{"formula": "4H-SiC", "sg": "P63mc", "case": "carbon–titanium defect pair (C_i–Ti_Si), 4H polytype, charge +2, Cs symmetry, local vibrational mode: the 2nd highest of 2, mainly a stretch of Si-C, in a phonon gap", "xc": "DFT (r2SCAN)", "fraction of the mode's kinetic energy localized on the defect's C atom": 0.40, "fractional contribution to the mode kinetic energy from a Si neighbour 1.88 Å away from the C of the defect": 0.21, "fraction of the mode's kinetic energy on a nearby C atom (larger contribution of 2 such atoms)": 0.10, "fraction of the mode's kinetic energy on a nearby C atom (smaller contribution of 2 such atoms)": 0.06, "proportion of the vibrational mode's kinetic energy localised on one carbon atom 1.27 Å from the defect's carbon": 0.03, "polar angle θ of the displacement relative to c (defect C) [degrees]": 45}
{"formula": "diamond cubic Si", "case": "carbon–tellurium defect pair (C_i–Te_Si), charge +2, C1 symmetry, local vibrational mode: the 2nd highest of 5", "xc": "DFT (r2SCAN)", "fraction of the mode's kinetic energy localized on the defect's C atom": 0.72, "fractional contribution to the mode kinetic energy from a Si neighbour 1.95 Å away from the C of the defect": 0.11, "fractional contribution to the mode kinetic energy from a Si neighbour 1.93 Å away from the C of the defect": 0.06, "fractional contribution to the mode kinetic energy from a Si neighbour 1.91 Å away from the C of the defect": 0.05, "fractional contribution to the mode kinetic energy from a Si neighbour 1.80 Å away from the C of the defect": 0.04, "vibration angle of the defect's C atom from a ⟨111⟩ direction [degrees]": 18}